Heusler Ru2MnSi (space group #225), on the r2SCAN structure / RPA / atomisation energy per atom 5.49 eV per atom
higher manganese silicide Mn15Si26 / r2SCAN+rVV10 / atomisation energy per atom 4.59 eV per atom
alpha-KNO3 (space group Pnma) / DFT-r2SCAN / atomisation energy per atom 3.89 eV per atom; vs experiment: cohesive energy 1804.1 kJ/mol (enthalpy of atomisation at 298.15 K)
Na2B8O13 (space group P21/c) / r2SCAN+rVV10 / atomisation energy per atom 6.49 eV per atom
Cs2MgGe3Se8 (space group #19) / DFT-r2SCAN / atomisation energy per atom 3.35 eV per atom
C15 YRh2, on the r2SCAN structure / RPA / atomisation energy per atom 5.91 eV per atom
GdNi (space group Cmcm) / DFT-r2SCAN / atomisation energy per atom 4.64 eV per atom
monoclinic zirconium oxide (space group #14) / r2SCAN+rVV10 / atomisation energy per atom 7.69 eV per atom; vs experiment: cohesive energy 7.562 eV per atom (monoclinic, 0 K)
CsCeCdSe3 (space group #63) / DFT-r2SCAN / atomisation energy per atom 3.85 eV per atom
EuCdGeS4 (space group Ama2) / DFT-r2SCAN / atomisation energy per atom 3.84 eV per atom
NiAs-type PtSn (space group P63/mmc), on the r2SCAN structure / RPA / atomisation energy per atom 5.08 eV per atom
α-MgH2 (space group P42/mnm) / r2SCAN+rVV10 / atomisation energy per atom 2.44 eV per atom; vs experiment: cohesive energy 658.3 kJ/mol (298.15 K, atomisation enthalpy at 298 K)
L12 TaRh3 / r2SCAN+rVV10 / atomisation energy per atom 7.11 eV per atom
pyrochlore ytterbium titanate / r2SCAN+rVV10 / atomisation energy per atom 6.63 eV per atom
Ni2HfGa (space group Fm-3m) / r2SCAN+rVV10 / atomisation energy per atom 5.45 eV per atom
beta-Ti3Au (space group Pm-3n) / DFT-r2SCAN / atomisation energy per atom 4.76 eV per atom
Co2B (dicobalt boride) (space group #140) / DFT-r2SCAN / atomisation energy per atom 5.40 eV per atom
Heusler Ru2HfSn / DFT-r2SCAN / atomisation energy per atom 6.25 eV per atom
6H-Ba3ZnSb2O9 / DFT-r2SCAN / atomisation energy per atom 4.87 eV per atom
B2 YIr (space group Pm-3m) / r2SCAN+rVV10 / atomisation energy per atom 6.81 eV per atom
inverse spinel copper(II) ferrite (space group #74) / DFT-r2SCAN / atomisation energy per atom 4.91 eV per atom
AgAuTe4 (space group #13) / DFT-r2SCAN / atomisation energy per atom 2.65 eV per atom
inverse spinel magnesium indium sulfide (space group #74) / r2SCAN+rVV10 / atomisation energy per atom 3.83 eV per atom
Heusler Pd2MnSn / r2SCAN+rVV10 / atomisation energy per atom 4.50 eV per atom